Computed values

r²SCAN gives a neutral oxygen vacancy defect (Vac_O) in Ag1 K1 O2 in Pmmm, no. 47 (32-atom simulation cell, with respect to the elemental phases) a formation energy of 1.60 eV.
HSE06 predicts that a neutral hydrogen vacancy defect (Vac_H) (site 1 of 2) in Ba1 Br2 H4 O2 in C2/c, no. 15 (36-atom simulation cell, with respect to the elemental phases) has a formation energy of 2.80 eV.
PBEsol gives a neutral tellurium vacancy defect (Vac_Te) (site 1 of 4) in Ge5 Sn1 Te6 in Pm, no. 6 (24-atom simulation cell, with respect to the elemental phases) a formation energy of 1.70 eV.
PBEsol gives a neutral indium vacancy defect (Vac_In) (site 2 of 2) in Cs1 I4 In2 K1 in P2/m, no. 10 (32-atom simulation cell, with respect to the elemental phases) a formation energy of 0.92 eV.
PET-OMat-S (machine-learned potential) predicts that a neutral gallium vacancy defect (Vac_Ga) in Co3 Ga3 Ge1 in R-3m, no. 166 (28-atom simulation cell, with respect to the elemental phases) has a formation energy of 1.19 eV.
r2SCAN+SOC predicts that a neutral Si vacancy in Pt2GaSi in P21/m (32-atom cell, from the pure elements) (remark: doubtful: it includes the strain energy of another functional's geometry) has a formation energy of 2.42 eV.
BLYP gives a neutral silicon vacancy defect (Vac_Si) in Ca2 Ir3 Si1 in R-3m, no. 166 (24-atom simulation cell, with respect to the elemental phases) (remark: doubtful: it includes the strain energy of another functional's geometry) a formation energy of 2.53 eV.
PET-OMat-S (machine-learned potential) predicts that a neutral native phosphorus interstitial (P_i) in Mo1 P2 Pd1 in P6_3/mmc, no. 194 (32-atom simulation cell, with respect to the elemental phases) has a formation energy of 2.62 eV.